First-principles data

* AlB2-type molybdenum diboride, Br incorporated on the B sublattice (Br_B), sublattice concentration 1/16: HSE12s N(E) within ~0.4 eV of EF 0.314 states/eV per atom
* NpS [Pm-3m], neutral Np vacancy, 32-atom cell: DFT-LDA N(E) within ~0.4 eV of EF 2.431 states/eV per atom, spin polarization near the Fermi level 79.98 %, total magnetization of the cell 64.83 Bohr magnetons, largest atomic spin magnetic moment 3.676 Bohr magnetons
* rhombohedral PtAgBi2O6 [R3, #146], P incorporated on the O sublattice (P_O) (4-fold site), sublattice concentration 1/18: DFT (PBEsol) (remark: doubtful: the average over energy may be far from the value at the Fermi level itself, and can even change the other way) N(E) within ~0.4 eV of EF 0.269 states/eV per atom
* orthorhombic chrome carbide [Cmcm, #63], Co incorporated on the Cr sublattice (Co_Cr) (site 1 of 2), sublattice concentration 1/18: DFT (PBEsol) N(E) within ~0.4 eV of EF 0.769 states/eV per atom